DFT results

a dielectric-dependent hybrid+SOC run on SrHfO₃–Y₀.₅Bi₀.₅Sc₀.₂₅In₀.₇₅O₃ heterointerface on PbHf₀.₇₅Ti₀.₂₅O₃(001) finished: ΔE_v (SrHfO₃ relative to Y₀.₅Bi₀.₅Sc₀.₂₅In₀.₇₅O₃) = -1.287 eV, calculated bandgap of SrHfO₃ = 6.412 eV, calculated bandgap of Y₀.₅Bi₀.₅Sc₀.₂₅In₀.₇₅O₃ = 4.150 eV
a dielectric-dependent hybrid+SOC run on K₀.₅Na₀.₅Ta₀.₂₅Sb₀.₇₅O₃–KSbO₃ heterointerface on K₀.₅Na₀.₅Ta₀.₂₅Sb₀.₇₅O₃(001) finished: ΔE_v (K₀.₅Na₀.₅Ta₀.₂₅Sb₀.₇₅O₃ relative to KSbO₃) = -0.215 eV, calculated bandgap of K₀.₅Na₀.₅Ta₀.₂₅Sb₀.₇₅O₃ = 3.942 eV, calculated bandgap of KSbO₃ = 1.374 eV